Calculated properties

formula & system & method & remark & ²⁷Al principal hyperfine constant A_ii (smallest in magnitude) [MHz] & principal ²⁷Al hyperfine coupling of second-largest magnitude [MHz] & largest-magnitude principal component of A(²⁷Al) [MHz] \\
\hline
wurtzite AlN & (Zr_Al + Zr_Al) complex, charge +1, spin 1/2, about Cs symmetry, nucleus: Al with 4 N at 1.85 to 1.90 Å, 3.25 Å from the atom with the most spin & hybrid DFT (HSE06) & the isotropic part lacks core polarization & 9.11 & 9.61 & 12.0 \\
sapphire (Al2O3) & (Mg_Al + Mg_Al) complex, charge +1, spin 3/2, about C1 symmetry, nucleus: Al with 6 O at 1.83 to 2.01 Å, 1.83 Å from the atom with the most spin, mean of 2 alike & hybrid DFT (HSE06) & the ground state is unsure; the isotropic part lacks core polarization & -7.51 & -8.53 & -8.75 \\